{"compound": "ZrGa2-type TiAl2", "method": "DFT (r2SCAN)", "DOS within ~0.2 eV of E_F [states/eV per atom]": 0.404}
{"compound": "platinum monogermanide", "space_group": "R-3m, No. 166", "method": "TM", "DOS within ~0.2 eV of E_F [states/eV per atom]": 0.339, "Fermi velocity averaged over the Fermi surface [10⁵ m/s]": 10.25}
{"compound": "ZrSnTe4", "space_group": "P2/m", "method": "DFT (r2SCAN)", "remark": "doubtful", "DOS within ~0.2 eV of E_F [states/eV per atom]": 0.339}
{"compound": "HfTaB2 (hafnium tantalum boride)", "space_group": "Amm2, No. 38", "method": "hybrid DFT (HSE06)", "DOS within ~0.2 eV of E_F [states/eV per atom]": 0.251, "Fermi velocity averaged over the Fermi surface [10⁵ m/s]": 6.958}
{"compound": "intermetallic MgHfZn", "space_group": "P4/nmm, No. 129", "method": "BLYP", "DOS within ~0.2 eV of E_F [states/eV per atom]": 0.584}
{"compound": "InGaTe", "space_group": "P3m1", "system": "+2% uniaxial strain along [0001], other dimensions held", "method": "DFT (r2SCAN)", "DOS within ~0.2 eV of E_F [states/eV per atom]": 0.304, "Fermi velocity averaged over the Fermi surface [10⁵ m/s]": 8.317, "E_strained − E_unstrained [meV per atom]": 1.818, "axial stress under uniaxial loading (tensile positive) [GPa]": 0.994}
{"compound": "intermetallic PdAg", "space_group": "Pm-3m, No. 221", "method": "DFT (r2SCAN)", "remark": "doubtful: the average over energy may be far from the value at the Fermi level itself, and can even change the other way", "DOS within ~0.2 eV of E_F [states/eV per atom]": 0.477}
{"compound": "palladium monosilicide", "space_group": "Pm-3m, No. 221", "method": "hybrid DFT (HSE06)", "DOS within ~0.2 eV of E_F [states/eV per atom]": 0.268, "Fermi velocity averaged over the Fermi surface [10⁵ m/s]": 11.05}
{"compound": "MgGe2 (magnesium germanide)", "space_group": "R-3m, No. 166", "system": "constrained to the MgSi2 lattice", "method": "MS1", "DOS within ~0.2 eV of E_F [states/eV per atom]": 0.285, "Fermi velocity averaged over the Fermi surface [10⁵ m/s]": 7.598}
{"compound": "intermetallic BaIrNiCu", "space_group": "R3m, No. 160", "system": "-0.8% isotropic strain within the (0001) plane", "method": "DFT (LDA)", "DOS within ~0.2 eV of E_F [states/eV per atom]": 0.688, "E_strained − E_unstrained [meV per atom]": 2.703, "half-trace of the in-plane stress tensor (compression negative) [GPa]": -2.770}
{"compound": "Pt3InSb (platinum indium antimonide)", "space_group": "P-6m2, No. 187", "system": "constrained to the Ni3InSb lattice", "method": "WC", "DOS within ~0.2 eV of E_F [states/eV per atom]": 0.316}
{"compound": "vanadium monosulfide", "space_group": "P-6m2, No. 187", "method": "TM", "DOS within ~0.2 eV of E_F [states/eV per atom]": 0.740, "Fermi velocity averaged over the Fermi surface [10⁵ m/s]": 3.553}
{"compound": "Sc2MoC2 (scandium molybdenum carbide)", "space_group": "C2/c, No. 15", "method": "optB88-vdW", "DOS within ~0.2 eV of E_F [states/eV per atom]": 0.553}
{"compound": "HfTi2C2N", "space_group": "P3m1, No. 156", "method": "DFT-PBEsol", "DOS within ~0.2 eV of E_F [states/eV per atom]": 0.217, "G_VRH [GPa]": 201.3, "VRH Young's modulus [GPa]": 481.9, "second-order elastic constant C11 [GPa]": 528.6, "second-order elastic constant C12 [GPa]": 134.3, "second-order elastic constant C13 [GPa]": 133.9}
{"compound": "intermetallic V2AuCu", "space_group": "P4/mmm, No. 123", "method": "hybrid DFT (HSE06)", "DOS within ~0.2 eV of E_F [states/eV per atom]": 0.702, "Fermi velocity averaged over the Fermi surface [10⁵ m/s]": 3.953}
{"compound": "intermetallic W2Al", "space_group": "I4/mcm, No. 140", "method": "DFT-PBEsol", "DOS within ~0.2 eV of E_F [states/eV per atom]": 0.610, "G_VRH [GPa]": 111.9, "VRH Young's modulus [GPa]": 291.2, "second-order elastic constant C11 [GPa]": 362.6, "second-order elastic constant C12 [GPa]": 220.3, "second-order elastic constant C13 [GPa]": 155.2}